DFT results

With LDA, we obtain for the orthorhombic In4HgSe3(110) surface [Pmn21, #31] (12.0 Å film) (remark: doubtful: it includes the strain energy of another functional's geometry) a specific surface energy of 0.46 J/m^2.
Calculations on the (010) surface of V9Ir [C2/m] (6.3 Å film) with PBEsol yield a specific surface energy of 2.97 J/m^2.
Calculations on the (10-10) surface of Au5Cu [P-62m] (8.5 Å film) with optB88-vdW (remark: doubtful: it includes the strain energy of another functional's geometry) yield a specific surface energy of 1.22 J/m^2.
Calculations on the (110) surface of ScPdIn2 [C2/m] (11.2 Å film) with HSE12 (remark: doubtful: it includes the strain energy of another functional's geometry) yield a specific surface energy of 1.11 J/m^2.
Calculations on the rhombohedral YLuO3(11-20) surface [R3c, #161] (5.7 Å film) with WC (remark: doubtful: it includes the strain energy of another functional's geometry) yield a specific surface energy of 1.23 J/m^2.
With r²SCAN+rVV10, we obtain for the hexagonal Zr2TiNbN4(11-20) surface [P-6m2, #187] (7.6 Å film) (remark: doubtful: it includes the strain energy of another functional's geometry) a specific surface energy of 2.83 J/m^2.
With r2SCAN, we obtain for the monoclinic LaPtGe3(100) surface [P2/m, #10] (17.0 Å film) a specific surface energy of 1.06 J/m^2.
With r2SCAN, we obtain for the orthorhombic MgZnO2(100) surface [Pmma, #51] (6.4 Å film) a specific surface energy of 0.96 J/m^2.
With PBEsol, we obtain for the (100) face of rammelsbergite (NiAs2) (11.8 Å film) a specific surface energy of 1.46 J/m^2.
Calculations on the orthorhombic Sr2CaGa2Ge2(010) surface [Immm, #71] (11.6 Å film) with r²SCAN-L (remark: doubtful: it includes the strain energy of another functional's geometry) yield a specific surface energy of 0.90 J/m^2.
With HSE06, we obtain for the trigonal In2AlAs3(10-10) surface [P-3m1, #164] (13.6 Å film) (remark: doubtful: it includes the strain energy of another functional's geometry) a specific surface energy of 0.41 J/m^2.
With HSE06, we obtain for the orthorhombic Lu2ZrO5(001) surface [Cmcm, #63] (5.4 Å film) a specific surface energy of 1.47 J/m^2.
Calculations on the tetragonal Sc2SbTe(110) surface [P4/mmm, #123] (11.6 Å film) with PBEsol yield a specific surface energy of 0.49 J/m^2.
Calculations on the tetragonal MgSc2Sn2(100) surface [P4/mbm, #127] (7.4 Å film) with HSE06 (remark: doubtful: it includes the strain energy of another functional's geometry) yield a specific surface energy of 1.15 J/m^2.
With PBEsol, we obtain for the rhombohedral Ta2Nb5Co6(10-11) surface [R-3m, #166] (12.6 Å film) a specific surface energy of 3.16 J/m^2.
With HSE06, we obtain for the tetragonal Mg4Pd5Au(110) surface [P4/mmm, #123] (4.5 Å film) (remark: doubtful: it includes the strain energy of another functional's geometry) a specific surface energy of 1.06 J/m^2.
Calculations on the tetragonal CaPd2In7(100) surface [I4/mmm, #139] (4.6 Å film) with r2SCAN yield a specific surface energy of 0.78 J/m^2.
With r2SCAN, we obtain for the tetragonal RaMnSbF(101) surface [P4/nmm, #129] (8.2 Å film) (remark: not the ground state; doubtful) a specific surface energy of 0.58 J/m^2.
Calculations on the hexagonal Zr3NiCu2Al3(10-10) surface [P-62m, #189] (11.2 Å film) with LDA (remark: doubtful: it includes the strain energy of another functional's geometry) yield a specific surface energy of 2.26 J/m^2.
Calculations on the tetragonal Hf2CoGe2(100) surface [P4/mbm, #127] (9.3 Å film) with r²SCAN+rVV10 yield a specific surface energy of 2.04 J/m^2.
Calculations on the hexagonal TiPo(11-20) surface [P63/mmc, #194] (5.6 Å film) with LDA yield a specific surface energy of 0.82 J/m^2.
Calculations on the rhombohedral SnGeSeTe(010) surface [R3m, #160] (10.4 Å film) with AM05 (remark: doubtful: it includes the strain energy of another functional's geometry) yield a specific surface energy of 0.36 J/m^2.
With PBEsol, we obtain for the (001) surface of γ-LiFeO2 [I41/amd] (4.1 Å film) a specific surface energy of 0.74 J/m^2.
Calculations on the hexagonal C40 TiSi2(11-20) surface (3.9 Å film) with HSE06 (remark: doubtful: it includes the strain energy of another functional's geometry) yield a specific surface energy of 1.93 J/m^2.
With HSE06, we obtain for the monoclinic RbNaMgO2(001) surface [C2/c, #15] (9.3 Å film) a specific surface energy of 0.72 J/m^2.
With PET-MAD-S 1.6 (machine-learned potential), we obtain for the (11-20) surface of Al4N3P [P3m1] (8.2 Å film) a specific surface energy of 1.16 J/m^2.
With SevenNet-0+D3(BJ) (machine-learned potential), we obtain for the tetragonal Y2VAsO8(100) surface [I-4m2, #119] (3.5 Å film) a specific surface energy of 0.81 J/m^2.
Calculations on the (010) surface of KO3I [P21/m] (9.6 Å film) with SCAN (remark: doubtful: it includes the strain energy of another functional's geometry) yield a specific surface energy of 0.24 J/m^2.
With r2SCAN, we obtain for the orthorhombic HfNb2TiO8(100) surface [Cmm2, #35] (10.1 Å film) (remark: doubtful: the cells may differ in a second way, such as a distortion that only some of them made, so their differences needn't come from the stated change) a specific surface energy of 0.81 J/m^2.
Calculations on the triclinic ScSeS(010) surface [P-1, #2] (9.6 Å film) with SevenNet-0 (machine-learned potential) yield a specific surface energy of 0.25 J/m^2.
With r²SCAN+D4+SOC, we obtain for the tetragonal BaAlSiF(100) surface [P4/nmm, #129] (12.6 Å film) a specific surface energy of 0.83 J/m^2.
With HISS, we obtain for the tetragonal YInV2O8(100) surface [I-4m2, #119] (10.5 Å film) (remark: doubtful: it includes the strain energy of another functional's geometry) a specific surface energy of 0.55 J/m^2.